First-principles data

According to DFT (r2SCAN), the neutral Sb self-interstitial (Sbᵢ) in In₇As₂Sb₅ (P1) (42-atom supercell, referenced to the pure elements) has a defect formation enthalpy ΔHf of 2.56 eV.

According to r²SCAN+SOC, a neutral Pt vacancy in La2RhPtZn4 (Amm2) (32-atom cell, from the pure elements) (remark: doubtful: it includes the strain energy of another functional's geometry) has a defect formation enthalpy ΔHf of 2.08 eV.

According to TM, TiTa2Mo6 (P-31m) has a DOS within ~0.4 eV of EF of 0.710 states/eV per atom.

According to WC, a substitutional Zn impurity at the Li site (Zn_Li) in Li₃SrTa₄O₁₂ (Im-3) (1/6 substitution) (remark: doubtful: it includes the strain energy of another functional's geometry) has a substitutional energy of 3.10 eV.

According to DFT (LDA), W3VS7Te (P3m1) has a DOS within ~0.4 eV of EF of 0.219 states/eV per atom, a spin polarisation in the vicinity of the Fermi level of -15.61 % and a max. atomic spin moment ms of 0.593 μB.

At the PET-MAD-S 1.6 (machine-learned potential) level, a neutral Ir monovacancy (V_Ir) in Cu3Au-type ScIr₃ (32-atom host supercell, Sc-rich regime) shows a defect formation enthalpy ΔHf of 1.27 eV.

According to hybrid DFT (HSE06), KCdBiCl₆ (P312) has a calculated energy band gap of 4.95 eV.

At the DFT (LDA) level, a neutral N monovacancy (V_N) (site 1 of 4) in Ga₂AlN₂As (Pm) (24-atom supercell, referenced to the pure elements) (remark: doubtful: it includes the strain energy of another functional's geometry) shows a defect formation enthalpy ΔHf of 2.45 eV.

According to r²SCAN+rVV10, Y₂Ir₄CoSi₃ (P-4m2) has a DOS within ~0.4 eV of EF of 0.461 states/eV per atom, a spin polarisation in the vicinity of the Fermi level of -3.03 % and a max. atomic spin moment ms of 2.015 μB.

According to DFT (r2SCAN), the Cs₂PbZn₂S₄(010) surface (C2/m) (film thickness 6.1 Å) has an IP of 3.25 eV.

At the DFT (r2SCAN) level, the Mg₆Pd₂Zn(11-20) surface (P-3m1) (film thickness 6.9 Å) shows a nearest-neighbor distance averaged over all atoms of 2.692 angstrom, a geometric slab thickness excluding atomic radii of 5.181 angstrom and a shortest nearest-neighbor distance of 2.552 angstrom.

According to DFT (PBEsol), the VGaO₂(11-20) surface (R-3m) (film thickness 8.3 Å) has a DOS within ~0.2 eV of EF of 0.310 states/eV per atom.

According to SOGGA, a neutral Hf vacancy (site 1 of 2) in Hf3PtSe8 (C2/m) (36-atom cell, from the pure elements) (remark: doubtful: it includes the strain energy of another functional's geometry) has a defect formation enthalpy ΔHf of 5.97 eV.

At the TPSSh level, Ga6TeSe5 (P3m1) shows a calculated largest energy gap near the Fermi level of 1.440 eV and a calculated occupied-unoccupied gap of 1.440 eV.

According to rev-vdW-DF2, AgAl4 (I4/m) has a DOS within ~0.4 eV of EF of 0.369 states/eV per atom.

At the DFT (PBEsol) level, the wolframite-type GaTaO₄(001) surface (film thickness 12.4 Å) shows an E_vac − E_CBM of 3.96 eV.